{"compound": "WSn3O6", "space_group": "P1, No. 1", "method": "DFT (r2SCAN)", "density [g/cm³]": 6.64, "energy above competing phases [meV/atom]": 99, "cohesive energy [eV/atom]": 5.16}
{"compound": "ordered Hf0.5Ti0.5N", "space_group": "P63/mmc, No. 194", "method": "DFT (r2SCAN)", "density [g/cm³]": 10.04, "energy above competing phases [meV/atom]": 54, "cohesive energy [eV/atom]": 7.06, "states at Fermi level [per eV per atom]": 0.26}
{"compound": "BeCu2SiTe4", "space_group": "I-4, No. 82", "method": "r2SCAN+rVV10", "density [g/cm³]": 5.67, "energy above competing phases [meV/atom]": 6, "cohesive energy [eV/atom]": 3.57}
{"compound": "InNaGeSe4", "space_group": "I-4, No. 82", "method": "DFT (r2SCAN)", "density [g/cm³]": 4.36, "energy above competing phases [meV/atom]": 17, "cohesive energy [eV/atom]": 3.21}
{"compound": "AlTa3C2 MAX phase", "method": "DFT (r2SCAN)", "density [g/cm³]": 12.46, "energy above competing phases [meV/atom]": -14, "cohesive energy [eV/atom]": 7.73, "states at Fermi level [per eV per atom]": 0.07, "expt.": "density = 12.2 g/cm³ (theoretical density from lattice parameters)"}
{"compound": "Ce2ZnBi4", "space_group": "P-4m2", "method": "DFT (r2SCAN)", "density [g/cm³]": 9.30, "energy above competing phases [meV/atom]": 4, "cohesive energy [eV/atom]": 3.33, "states at Fermi level [per eV per atom]": 0.40}
{"compound": "Hf2Nb2C3", "space_group": "C2/m", "method": "DFT (r2SCAN)", "density [g/cm³]": 10.23, "energy above competing phases [meV/atom]": 20, "cohesive energy [eV/atom]": 7.77, "states at Fermi level [per eV per atom]": 0.30}
{"compound": "MgIr2", "space_group": "P63/mmc", "method": "r2SCAN+rVV10", "density [g/cm³]": 14.11, "energy above competing phases [meV/atom]": 29, "cohesive energy [eV/atom]": 5.94, "states at Fermi level [per eV per atom]": 0.72}